Simulation summary

Formula & System & Theory & Remark & Result \\
\hline
amorphous phase of InGaZnO4 (3 K/ps quench) & O atom (bonded to 1 In and 2 Zn; 2.77 Å from the defect) at interstitial H (charge -1; as H on metal; nearest metals Zn at 1.8 Å, Zn at 2.0 Å, Ga at 2.0 Å, Ga at 2.8 Å and Zn at 3.1 Å) & LAK on r²SCAN geometries & such values missed their lab check; a learned potential made the glass; usually not the lowest form at this charge & ¹⁷O QCC (C_Q) 1.29 MHz \\
O interstitial in an amorphous In-Zn mixed oxide (In:Zn = 1:1 by moles of metal) & at a site where it rests at charge 0 as a peroxide ion, with O bonded to Zn at 1.94 Å, In at 2.22 Å, Zn at 2.38 Å, and O bonded to Zn at 1.95 Å, In at 2.28 Å, Zn at 2.47 Å & HSE06 & a learned potential made the glass; not checked against measurements, and a related check on crystals missed; a single hole may be bound too weakly; one site in one model & E_CBM - E(0/−1) 0.00 eV; E_CBM - E(−1/−2) 1.01 eV; E(0/−1) - E_VBM 2.00 eV; E(−1/−2) - E_VBM 0.99 eV \\
amorphous Si4O5N2 & one Cl2 molecule, at one cell's bottleneck, in a ring of 8 Si, 4 N and 4 O atoms, centred 1.91 Å from the nearest atom of the undisturbed glass, closest contact Cl to O 2.50 Å & transition-state theory on r²SCAN+rVV10 & not checked against measurements; a learned potential made the glass; for the intact gas, which may also react with the glass; uncertain by an order of magnitude or more; a real film may be far more permeable & decadic logarithm of the gas permeability coefficient in mol·m⁻¹·s⁻¹·Pa⁻¹ for that cell at infinite dilution and 25 °C -91.1; decadic logarithm of the gas permeability coefficient in mol·m⁻¹·s⁻¹·Pa⁻¹ for that cell at infinite dilution and 200 °C -63.7; decadic logarithm of the gas permeability coefficient in mol·m⁻¹·s⁻¹·Pa⁻¹ for that cell at infinite dilution and 400 °C -49.7; decadic logarithm of the gas permeability coefficient in mol·m⁻¹·s⁻¹·Pa⁻¹ for that cell at infinite dilution and 900 °C -35.5 \\
interstitial H in amorphous In-Ga-Zn-O with an In:Ga:Zn atomic ratio of 2:3:1 & site-averaged, EF at the CBM, relative to ½H2 & DD-PBE0 & a learned potential made the glass; not checked against measurements; some of its traps are shallow in r2SCAN, and may ionise in a larger cell & charged-state formation energy (q = -1) 0.18 eV \\